Computed values

Compound & Case & Theory & Remark & Result \\
\hline
attack of F⁻(aq) that cleaves the Sn–O linkage in SnF$_{3}$–OSi(OH)$_{3}$ (a molecular model of tin silicate) & with 3 extra explicit water molecules and 1 M etchant, route where the new group first attaches to the metal & PBE0-D3(BJ)/SMD//B3LYP-D4 & this method missed its lab check; no saddle was found, so a constrained structure stands in for it; includes the metal's uptake of water; the metal may hold too few waters; forms with a further bridge, which can be much lower, were left out & TS3 free energy vs. free reactants (Sn-O bond rupture, 25 °C) -94.1 kJ mol⁻¹ \\
aqueous cleavage of the Si-As bond of SiH2(OH)-AsH2 (a cluster model of arsenic-doped silicon) by acid hydrolysis with H3O⁺ & 3 extra explicit H2O, [etchant] = 1 M, associative pathway & ωB97M-V/C-PCM//B3LYP-D4 & this method missed its lab check; the vibrations don't confirm a saddle; probably too high, as the hydronium must stay beside the bond & TS3 free energy vs. free reactants (H transfer with Si-As bond rupture, 25 °C) 60.2 kJ mol⁻¹ \\
HF$_{2}$⁻-mediated Si–N bond breaking in the Si(NH$_{2}$)$_{2}$(OH)-NHSiH$_{3}$ cluster model of silicon nitride in water & 4 extra explicit H2O, [etchant] = 1 M, associative pathway & LC-ωPBE-D3(BJ)/SMD//B3LYP-D4 & this method missed its lab check; in ωB97M-V/SMD it lies below a neighboring minimum, so is no barrier from that side & ΔG‡ for H transfer via TS3 measured from the separated reactants at 25 °C 24.9 kJ mol⁻¹; Gibbs free energy change at 25 °C on going from the separated reactants to transition state 4 (breaking of the Si-N bond) 15.9 kJ mol⁻¹ \\
cleavage of the Si–O bond in Si(OH)$_{3}$-OH by aqueous H$_{2}$PO$_{4}$⁻ & 3 extra explicit H2O, [etchant] = 1 M, associative pathway & PBE0-D3(BJ)/SMD//B3LYP-D4 & this method missed its lab check & TS3 free energy vs. free reactants (Si-O bond rupture, 25 °C) 54.2 kJ mol⁻¹ \\
reaction of the F⁻ anion with SiF$_{3}$–OSi(OH)$_{3}$ (model compound for SiO$_{2}$) that cleaves the Si–O linkage in water & 4 extra explicit H2O, [etchant] = 1 M, associative pathway & r2SCAN-D4/SMD//B3LYP-D4 & this method missed its lab check; in ωB97M-V/SMD it lies below a neighboring minimum, so is no barrier from that side & free energy at 25 °C of the third activated complex (2 hydrogen transfers) with the separated reactants taken as zero -21.7 kJ mol⁻¹; ΔG(TS4) vs. separated reactants (H transfer, 25 °C) -24.2 kJ mol⁻¹ \\
F⁻-induced Ge-Si bond rupture with NH$_{4}$⁺ present in the GeH$_{3}$-SiH$_{3}$ cluster model of SiGe in aqueous media & direct mechanism with no adduct intermediate, 3 additional explicit waters, preformed etchant complex at 1 mol/L & DLPNO-CCSD(T)/CBS//B3LYP-D4 plus ωB97M-V/SMD solvation & this method missed its lab check; in ωB97M-V/SMD it lies below a neighboring minimum, so is no barrier from that side & ΔG‡ for H transfer via TS3 measured from the separated reactants at 25 °C 175.4 kJ mol⁻¹ \\
the aqueous cleavage of the Si-O bond of SiF3-OSi(OH)3 (a cluster model of SiO2) by water & 1 further explicit water, in pure water, associative path & PBE0-D3(BJ)/SMD//B3LYP-D4 & this method missed its lab check; the vibrations don't confirm a saddle & ΔG‡ for H transfer via TS3 measured from the separated reactants at 25 °C 49.9 kJ mol⁻¹ \\
the aqueous oxidation of the Ge-Si bond of Ge(SiH3)(OH)2-SiH3 (a cluster model of SiGe) by H2O2 with H3O⁺ & 3 further explicit waters, etchant at 1 mol/L, its parts already together, multistep oxidation & PBE0-D3(BJ)/SMD//B3LYP-D4 & this method missed its lab check & Gibbs energy of the third transition state relative to the separated reactants (2 Ge-O bonds form, O-O breaks and 2 H transfers, 25 °C) 55.3 kJ/mol \\
Ti–N bond scission in Ti(OH)$_{3}$-NH$_{2}$ (oxidized Ti nitride surface cluster) by aqueous H$_{2}$O$_{2}$ with retention of the O–O bond & with 3 extra explicit water molecules and 1 M etchant, route where the new group first attaches to the metal & ωB97M-V/SMD//B3LYP-D4 & this method missed its lab check; in ωB97M-V/SMD it lies below a neighboring minimum, so is no barrier from that side; includes the metal's uptake of water; the metal may hold too few waters & ΔG‡ for H transfer via TS3 measured from the separated reactants at 25 °C -14.2 kJ mol⁻¹ \\
aqueous cleavage of the Si-Si bond of SiH(OSiH3)2-SiH3 (a cluster model of silicon's native oxide) by water (helped by NH3) & 3 extra explicit H2O, [etchant] = 1 M, associative pathway & PBE0-D3(BJ)/SMD//B3LYP-D4 & this method missed its lab check; in ωB97M-V/SMD it lies below a neighboring minimum, so is no barrier from that side & ΔG‡ for H transfer via TS3 measured from the separated reactants at 25 °C 13.9 kJ mol⁻¹ \\
the aqueous cleavage of the Si-Sb bond of SiF3-SbH2 (a cluster model of antimony-doped silicon) by HF2⁻ & 3 further explicit waters, etchant at 1 mol/L, associative path & PBE0-D3(BJ)/SMD//B3LYP-D4 & this method missed its lab check; the vibrations don't confirm a saddle & TS3 free energy vs. free reactants (Si-Sb bond rupture, 25 °C) 14.6 kJ mol⁻¹ \\
reaction in which HO$_{2}$⁻ in water oxidizes the silicon–silicon bond of the Si model cluster SiF$_{3}$-SiH$_{3}$ & microsolvated by 3 additional H2O, c(etchant) = 1 mol/L, oxidation in multiple steps & PBE0-D3(BJ)/SMD//B3LYP-D4 & this method missed its lab check; in ωB97M-V/SMD it lies below a neighboring minimum, so is no barrier from that side & TS3 free energy vs. free reactants (Si-O bond rupture, 25 °C) -26.7 kJ mol⁻¹ \\
wet-etch step in which HF and H$_{3}$O⁺ in water jointly break the Si-N bond of the SiBN cluster model SiF$_{3}$-NHBH$_{2}$ & 3 additional explicit water molecules, 1 M preassociated etchant, associative pathway & LC-ωPBE-D3(BJ)/SMD//B3LYP-D4 & this method missed its lab check; in ωB97M-V/SMD it lies below a neighboring minimum, so is no barrier from that side & TS3 free energy vs. free reactants (Si-N bond rupture, 25 °C) 17.3 kJ mol⁻¹ \\
the aqueous cleavage of the Ge-O bond of GeF3-OSi(OH)3 (a cluster model of a silicate of Ge) by HF & 3 further explicit waters, etchant at 1 mol/L, associative path & r2SCAN-D4/SMD//B3LYP-D4 & this method missed its lab check; in ωB97M-V/SMD it lies below a neighboring minimum, so is no barrier from that side & ΔG‡ for H transfer via TS3 measured from the separated reactants at 25 °C -65.7 kJ mol⁻¹ \\
HF attack on a SiF$_{3}$-OSiH$_{3}$ cluster representing SiO$_{2}$ with Si–O bond rupture in aqueous medium & 4 extra explicit H2O, [etchant] = 1 M, associative pathway & ωB97M-V/C-PCM//B3LYP-D4 & this method missed its lab check; in ωB97M-V/SMD it lies below a neighboring minimum, so is no barrier from that side & ΔG‡ for H transfer via TS3 measured from the separated reactants at 25 °C 15.5 kJ mol⁻¹ \\
the aqueous cleavage of the Ge-O bond of Ge(OH)3-OGe(OH)3 (a cluster model of GeO2) by H3PO4 & 6 further explicit waters, etchant at 1 mol/L, associative path & ωB97M-V/SMD//B3LYP-D4 & this method missed its lab check; no saddle was found, so a constrained structure stands in for it & TS3 free energy vs. free reactants (Ge-O bond rupture, 25 °C) 29.9 kJ mol⁻¹ \\
hydrated F⁻ cleaving the Si-Si bond of SiH$_{3}$-SiH$_{3}$, a cluster model of silicon & cluster-continuum, 1 added explicit waters, etchant at 1 M, addition–elimination via an adduct & DLPNO-CCSD(T)/CBS//B3LYP-D4 plus ωB97M-V/SMD solvation & this method missed its lab check; no saddle was found, so a constrained structure stands in for it; with so few waters the separated reactants lie too high, so the etchant seems too reactive & TS3 free energy referenced to the free reactants (Si-O bond making, 25 °C) 48.9 kJ mol⁻¹ \\
aqueous-phase HF plus H$_{3}$O⁺ step cleaving the Ge-Ge bond of Ge(OH)$_{3}$-GeH$_{3}$ (cluster representation of germanium) & 3 additional explicit water molecules, 1 M preassociated etchant, associative pathway & r2SCAN-D4/SMD//B3LYP-D4 & this method missed its lab check; in ωB97M-V/SMD it lies below a neighboring minimum, so is no barrier from that side & ΔG‡ for H transfer via TS3 measured from the separated reactants at 25 °C 157.5 kJ mol⁻¹ \\
hydrolytic Si–N scission mediated by aqueous NH$_{3}$ in a Si(NHSiH$_{3}$)(OH)$_{2}$-NHSiH$_{3}$ cluster representing silicon nitride & 3 extra explicit H2O, [etchant] = 1 M, associative pathway & ωB97M-V/SMD//B3LYP-D4 & this method missed its lab check; in ωB97M-V/SMD it lies below a neighboring minimum, so is no barrier from that side & TS3 free energy vs. free reactants (Si-N bond rupture, 25 °C) 32.8 kJ mol⁻¹ \\
Si-O bond breaking in silicon oxynitride (modeled by the cluster Si(NH$_{2}$)(OH)$_{2}$-OSiH$_{3}$) by H2O with assistance from H$_{3}$PO$_{4}$ in aqueous solution & 3 extra explicit H2O, [etchant] = 1 M, associative pathway & PBE0-D3(BJ)/SMD//B3LYP-D4 & this method missed its lab check; no saddle was found, so a constrained structure stands in for it & TS3 free energy vs. free reactants (H transfer with Si-O bond rupture, 25 °C) 30.8 kJ mol⁻¹ \\
aqueous reaction in which the HO$_{2}$⁻ anion oxidizes the germanium–silicon bond of the SiGe model cluster GeH$_{2}$F-SiH$_{3}$ & microsolvated by 3 additional H2O, c(etchant) = 1 mol/L, oxidation in multiple steps & r2SCAN-D4/SMD//B3LYP-D4 & this method missed its lab check; no saddle was found, so a constrained structure stands in for it & TS3 free energy vs. free reactants (Ge-Si bond rupture, 25 °C) 6.0 kJ mol⁻¹ \\
the aqueous cleavage of the Si-N bond of SiF2-NH in the ring SiF2NH(SiH2NH) (a cluster model of silicon nitride) by F⁻ & 3 further explicit waters, etchant at 1 mol/L, associative path & ωB97M-V/C-PCM//B3LYP-D4 & this method missed its lab check; no saddle was found, so a constrained structure stands in for it & TS3 free energy vs. free reactants (Si-N bond rupture, 25 °C) 2.8 kJ mol⁻¹ \\
HF + HCl attack on the B-O bond of the borosilicate glass cluster B(OH)F-OSi(OH)$_{3}$, aqueous phase & 3 additional explicit water molecules, 1 M preassociated etchant, associative pathway & r2SCAN-D4/SMD//B3LYP-D4 & this method missed its lab check; no saddle was found, so a constrained structure stands in for it & TS3 free energy vs. free reactants (H transfer with B-O bond rupture, 25 °C) 17.0 kJ mol⁻¹ \\
cleavage of the Ti–O bond of the titanium silicate cluster model TiF$_{3}$-OSi(OH)$_{3}$ by HF$_{2}$⁻ in water & with 3 extra explicit water molecules and 1 M etchant, route where the new group first attaches to the metal & r2SCAN-D4/SMD//B3LYP-D4 & this method missed its lab check; in ωB97M-V/SMD it lies below a neighboring minimum, so is no barrier from that side; includes the metal's uptake of water; the metal may hold too few waters; forms with a further bridge, which can be much lower, were left out & ΔG‡ for H transfer via TS3 measured from the separated reactants at 25 °C -99.9 kJ mol⁻¹ \\